TiMoN2 (Pmm2) was studied in r²SCAN, where its electronic DOS in a window of about ±0.2 eV centered on the Fermi energy equals 0.060 states/eV per atom.
Sr2RhO4 (No. 139) was studied in PBEsol, where its electronic DOS in a window of about ±0.2 eV centered on the Fermi energy equals 0.482 states/eV per atom, its spin polarization near EF equals -28.27 % and its largest single-site spin moment (m_max) equals 0.563 Bohr magnetons.